{"compound": "Hf₂Co₆B", "space_group": "P4/mmm", "system": "neutral Va_B, 36-atom host supercell", "method": "PBEsol+DMFT", "largest lasting moment of a d shell in the paramagnet [μB]": 0.651, "largest instantaneous moment of a d shell [μB]": 1.532}
{"compound": "WRhAl₂", "space_group": "Cmmm", "method": "PBEsol+DMFT", "largest lasting moment of a d shell in the paramagnet [μB]": 0.057, "largest instantaneous moment of a d shell [μB]": 1.092, "mass enhancement of the quasiparticles": 1.028}
{"compound": "V(001)", "space_group": "Pm3̄n", "system": "t_film = 8.9 Å", "method": "PBEsol+DMFT", "largest lasting moment of a d shell in the paramagnet [μB]": 1.268, "largest instantaneous moment of a d shell [μB]": 2.361, "mass enhancement of the quasiparticles": 1.608}
{"compound": "Ba₃Ni₂O₆", "space_group": "I4/mmm", "method": "PBEsol+DMFT", "largest lasting moment of a d shell in the paramagnet [μB]": 0.921, "largest instantaneous moment of a d shell [μB]": 1.472}
{"compound": "ZrMnRh₂", "space_group": "P4/mmm", "system": "neutral Va_Zr, 32-atom host supercell", "method": "PBEsol+DMFT", "remark": "not the ground state", "largest lasting moment of a d shell in the paramagnet [μB]": 4.016, "largest instantaneous moment of a d shell [μB]": 4.111}
{"compound": "CaMnSb2", "space_group": "P4/nmm", "system": "(101) surface, 4.0 Å film", "method": "PBEsol+DMFT", "remark": "not the ground state", "largest lasting moment of a d shell in the paramagnet [μB]": 3.683, "largest instantaneous moment of a d shell [μB]": 3.795}
{"compound": "LaTiPO", "space_group": "P4/nmm", "system": "Zr_La, 1 out of 8", "method": "PBEsol+DMFT", "largest lasting moment of a d shell in the paramagnet [μB]": 0.231, "largest instantaneous moment of a d shell [μB]": 1.623}
{"compound": "Zr2TaFe", "space_group": "P4mm", "system": "(110) surface, 6.6 Å film", "method": "PBEsol+DMFT", "largest lasting moment of a d shell in the paramagnet [μB]": 0.511, "largest instantaneous moment of a d shell [μB]": 1.872, "mass enhancement of the quasiparticles": 1.195}
{"compound": "ScCr₂AlS₆", "space_group": "R3", "method": "PBEsol+DMFT", "largest lasting moment of a d shell in the paramagnet [μB]": 3.098, "largest instantaneous moment of a d shell [μB]": 3.312}
{"compound": "Ti₃Ru", "space_group": "Fm3̄m", "method": "PBEsol+DMFT", "largest lasting moment of a d shell in the paramagnet [μB]": 0.706, "largest instantaneous moment of a d shell [μB]": 1.777}
{"compound": "Fe₁₃Ge₃", "space_group": "Pm3̄m", "system": "Cr_Fe (site 4 of 4), 7.69% Cr doping", "method": "PBEsol+DMFT", "largest lasting moment of a d shell in the paramagnet [μB]": 2.309, "largest instantaneous moment of a d shell [μB]": 2.576}
{"compound": "Cu₂PdCo₄Ni", "space_group": "P4/mmm", "method": "PBEsol+DMFT", "largest lasting moment of a d shell in the paramagnet [μB]": 1.378, "largest instantaneous moment of a d shell [μB]": 1.781, "mass enhancement of the quasiparticles": 4.436}
{"compound": "Fe₆Sn", "space_group": "C2/m", "method": "PBEsol+DMFT", "largest lasting moment of a d shell in the paramagnet [μB]": 2.320, "largest instantaneous moment of a d shell [μB]": 2.616}
{"compound": "CuCr₅Se₈", "space_group": "I4̄m2", "system": "Zn_Cr (4-fold site), 1 out of 10", "method": "PBEsol+DMFT", "largest lasting moment of a d shell in the paramagnet [μB]": 3.640, "largest instantaneous moment of a d shell [μB]": 3.845}
{"compound": "Fe5Al3B2", "space_group": "P4/mbm", "system": "neutral Al vacancy (15-fold site), 40-atom cell", "method": "PBEsol+DMFT", "largest lasting moment of a d shell in the paramagnet [μB]": 1.179, "largest instantaneous moment of a d shell [μB]": 1.978}
{"compound": "ScHfRhZn", "space_group": "F4̄3m", "system": "Ni_Rh, 1 out of 8", "method": "PBEsol+DMFT", "largest lasting moment of a d shell in the paramagnet [μB]": 0.118, "largest instantaneous moment of a d shell [μB]": 1.224}